Calculated properties

bare Rh(111) surface, O atom (bonded to C and Si) of intact adsorbed Si(OEt)4, adsorbed at a surface density of 1.01 × 10¹⁴ per cm² | PBEsol ΔSCF on r²SCAN+rVV10 geometries (remark: its lab check passed, but had no case like this; the hole is probably overscreened in this small cell; a charge-transfer final state, so the main line may lie higher) | core-level O 1s binding energy (from the Fermi level, calibrated to one measured line): 533.37 eV
hydroxylated (0001) face of wurtzite-phase ZnO with bridging OH at an areal density of 5.6 nm⁻², band of the bend of OH bonded to three Zn (the lower in wavenumber of 2 such; one mode per cell), 1.1 nm² surface cell | PBEsol (remark: not checked against measurements; the slab has an unscreened polarization field) | infrared intensity (per cell, field normal to the surface): 0.0 km/mol
the 180° domain wall on (21-30) in wurtzite LiI, an IDB* with a kink every 2½ cells, whose step moves those kinks | r²SCAN+rVV10 (remark: not checked against measurements) | wall energy: 32 mJ/m² | barrier for the whole wall to move one step: 21.2 mJ/m² | field that removes the barrier for the whole wall to move at 0 K: 12 MV/cm | change in polarization across the wall: 44.7 μC/cm²
ruthenium aluminide (RuAl) (#221), [11̄1] step on the (110) surface, vicinal (5 4 1̄), 10.9 Å terraces, step height 1 ML, no reconstruction, Al site with CN = 8 for r_cut = 3.09 Å | PBEsol | outward displacement from the bulk site (normal to the vicinal surface): -0.08 Å | mean change in its bond lengths from the bulk: -1.3 %
CH₃CH(CH₃)NCCH₃* dissociation to CH₃CH(CH₃)NCCH₂* + H* on the NiAl(110) surface exposing both Al and Ni | optB88-vdW//rev-vdW-DF2 (remark: not checked against measurements) | reaction energy (each species adsorbed separately): 0.41 eV
CH₃ over Ru(0001) partly covered by a (2×2) O adlayer of one-quarter monolayer in hcp threefold hollows, intact molecule, surface coverage 0.99 nm^-2 | r²SCAN+rVV10 in VASP (remark: not checked against measurements) | adsorption energy (negative if bound): -2.02 eV
InGaZnO₄ in the amorphous phase, O atom (bonded to 3 Ga; 2.70 Å from the defect) at an O vacancy holding one H (charge +1; as H on metal; the missing O was bonded to 1 In, 2 Ga and 1 Zn; nearest metals Ga at 1.9 Å, Zn at 2.1 Å, In at 2.3 Å, Ga at 2.5 Å and Ga at 2.9 Å) | HSE06 on r²SCAN geometries (remark: such values missed their lab check; a learned potential made the glass) | quadrupole coupling C_Q of ¹⁷O: 5.67 MHz
an antiparallel bilayer of PtS2 in AbC AcB stacking, sites lettered from the bottom, anions in capitals | r²SCAN+rVV10 (remark: not checked against measurements) | electrostatic potential step (vacuum above minus below): 95.7 mV | mean electrostatic potential at the upper layer's atoms minus the lower's: 89.7 mV | electron transfer from the lower layer to the upper: -3.26 ×10¹² cm⁻²
(Al, Sb) co-doped rutile TiO₂ with 2 Al and 2 Sb on Ti sites in 8 formula units, lowest arrangement found, stress-free, space group Cmmm | PBEsol (remark: not checked against measurements) | lowest zone-center optical phonon (24-atom cell, no LO-TO splitting): 102 cm-1 | highest zone-center optical phonon (24-atom cell, no LO-TO splitting): 785 cm-1
cleavage of the NBr–O bond in gas-phase BrNO | r²SCAN-D4//ωB97X-D3(BJ) (remark: not checked against measurements) | bond dissociation energy at 0 K: 5.56 eV
Si(111), with one H on each top Si atom, etch step (*Si)2SiCl2 + Cl2(g) → (*Si)SiCl3 + *SiCl (Cl2 breaking the Si-Si back bond; once the site has reacted with 1 HCl), 1.15 nm² cell | ωB97M-V//r²SCAN+rVV10 (remark: not checked against measurements; a ligand bridges two atoms, which the equation doesn't show; other bonds change too) | reaction energy (from the separated reactants to the product): -0.90 eV
a regular In-O bond near the interface of amorphous HfO2 on amorphous In3GaZn2O8, 2.3 Å into the amorphous In3GaZn2O8 from interface 1, total charge 0, reaction: In-O + H2 → In-H + H-O | HSE06 (remark: one path at one site in one model; the bonds that change differ from those named; not checked against measurements) | energy of the initial state relative to the neutral site alone and H2 in the gas: 0.54 eV | energy of the transition state relative to the neutral site alone and H2 in the gas: 1.59 eV | energy of the final state relative to the neutral site alone and H2 in the gas: 1.19 eV